Computed values

| crystal | symmetry | system | theory | remark | result |
|---|---|---|---|---|---|
| LuMg4La3 | P4/mmm | - | PBEsol+U+SOC | - | average DOS within approximately ±0.2 eV of the Fermi level 1.000 states/eV per atom |
| AlGa3N2As2 | Pm | ε_biax = -1% in the (001) plane | vdW-DF-cx | - | average DOS within approximately ±0.2 eV of the Fermi level 0.038 states/eV per atom |
| BaYAg4 | F-43m | - | DFT-LDA | - | average DOS within approximately ±0.2 eV of the Fermi level 0.782 states/eV per atom |
| GeSi7C2 | Imm2 | +2.25% shear, axes [010] and [001] | r²SCAN+SOC | - | average DOS within approximately ±0.2 eV of the Fermi level 0.051 states/eV per atom |
| Cu6AlGe | P4/mmm | on the lattice of Cu6InGe | GGA-PBEsol | - | average DOS within approximately ±0.2 eV of the Fermi level 0.315 states/eV per atom |
| Ge3Pb5 | Fmm2 | - | DFT-LDA | - | average DOS within approximately ±0.2 eV of the Fermi level 0.247 states/eV per atom |
| VNiGe | P-6m2 | +1.5% shear strain between [0001] and [1-100] | GGA-PBEsol | - | average DOS within approximately ±0.2 eV of the Fermi level 1.067 states/eV per atom; mean Fermi velocity ⟨vF⟩ 1.826 10⁵ m/s; E_strained − E_unstrained 0.732 meV/atom; σ_shear 1.246 GPa |
| ZrHf4N4 | I4/m | ε_biax = -0.5% in the (001) plane | HSE06 hybrid DFT | doubtful: the average over energy may be far from the value at the Fermi level itself, and can even change the other way | average DOS within approximately ±0.2 eV of the Fermi level 0.344 states/eV per atom |
| MoCoGe | P63/mmc | at 6 GPa | r2SCAN meta-GGA | - | average DOS within approximately ±0.2 eV of the Fermi level 1.018 states/eV per atom; enthalpy with the Pnma phase taken as zero 118.5 meV/atom |
| W5Ta | P4/mmm | +2% biaxial strain in the (001) plane | SCAN | - | average DOS within approximately ±0.2 eV of the Fermi level 0.369 states/eV per atom; E_strained − E_unstrained 21.04 meV/atom; mean in-plane normal stress in the tension-positive convention 10.80 GPa |
| nickeline (NiAs) | - | ε_biax = +1.5% in the (0001) plane | GGA-PBEsol | - | average DOS within approximately ±0.2 eV of the Fermi level 0.612 states/eV per atom; mean Fermi velocity ⟨vF⟩ 5.221 10⁵ m/s; E_strained − E_unstrained 4.481 meV/atom; mean in-plane normal stress in the tension-positive convention 3.448 GPa |
| CuNb2Ti | P4mm | - | r²SCAN+rVV10 | - | average DOS within approximately ±0.2 eV of the Fermi level 0.898 states/eV per atom; mean Fermi velocity ⟨vF⟩ 3.566 10⁵ m/s |